Simulation summary

compound	symmetry	system	theory	remark	result
Al3 Be1 C36 Li1 Si33	Cm	-	DFT-r2SCAN	-	ion-clamped dielectric constant (r²SCAN) 6.71
NaAg2AlF6	P21/c	-	DFT-HSE06	-	calculated minimum direct energy gap 4.47 eV; calculated Eg^SOC 4.32 eV
Al1 Rh2 Zn1(110) surface	Fm-3m	-	DFT-r2SCAN	on (110), O next to Al and Rh, H to Rh	r2SCAN final-state (FS) energy of H2O split into neighbouring adsorbates -1.04 eV
Ag2SiTe3	Imm2	-	DFT-HSE06	-	crystallographic density Dx 5.66 g/cc
Ti2Pt2GeSi	P-4m2	-	DFT-r2SCAN	-	magnetic moment 0.00 μB per atom
B1 In1 Pd6 Sn1	F-43m	-	DFT-r2SCAN	-	modulus of rigidity 31 GPa; elastic modulus (E) 86 GPa
Pt1 Ra2	R3m	-	r2SCAN+rVV10	-	magnetic moment 0.00 μB per atom
B1 Cs6 Sb3	P21/m	-	r2SCAN+rVV10	-	magnetic moment 0.00 μB per atom
Mg3 O8 V2(110) surface	P21/c	-	the study of adsorption in HSE06 (starting from r2SCAN's structures)	-	E_ads of OH (HSE06) 2.24 eV
Hf1 Lu2 S5	C2/m	-	r2SCAN+D4	-	enthalpy of formation -2.12 eV per atom
ZrCuGe	Pnma	-	DFT-PBEsol	-	mean E_vac for a set of vacancies 1.89 eV
Cs2 F4 Sn1	Pmmn	-	DD-RSH-CAM	-	calculated DD-RSH-CAM band gap 7.10 eV
As4 Br1 C12 F31 N12(01-1) surface	P1	-	r2SCAN+rVV10	-	surface formation energy 0.12 J m-2
H6 K2 O6 Pb1	R-3	-	r2SCAN+rVV10	-	modulus of rigidity 18 GPa; elastic modulus (E) 47 GPa
Au2 Bi2 In1(20-21) surface	P63/mmc	-	r2SCAN+rVV10	-	surface formation energy 0.65 J m-2
S2 Ta3	Aem2	-	r2SCAN+rVV10	-	crystallographic density Dx 11.13 g/cc; cohesive energy (E_coh) 7.13 eV per atom; total density of states (TDOS) at EF 0.074 per eV per atom
BaRuIrB2	I-4m2	-	DFT-r2SCAN	-	atomic volume 18.0 Å³/atom
Na3As	Fm-3m	-	the study of doping limits (r2SCAN+rVV10, against HSE06's band edges)	-	n-type doping limit below the conduction band minimum 0.33 eV
Ge1 O4 Ti1	Pmn21	-	DD-r2SCANH with spin-orbit coupling	-	calculated VBM–CBM gap 3.79 eV
O4 Sc1 Y2	Cmc21	neutral oxygen vacancy, O-rich	DFT-r2SCAN	-	formation enthalpy 6.44 eV
Mn1 O16 Ti7	P-1	-	DFT-HSE06	-	calculated VBM–CBM gap 3.15 eV
Fe1 Ir8	I4/mmm	-	DFT-r2SCAN	-	modulus of rigidity 204 GPa; elastic modulus (E) 511 GPa
Ca1 Ni5	P6/mmm	-	DFT-r2SCAN	-	enthalpy of formation -0.08 eV per atom
Ga1 Pt1 Sc1	Pnma	-	DFT-r2SCAN	-	modulus of rigidity 37 GPa; elastic modulus (E) 103 GPa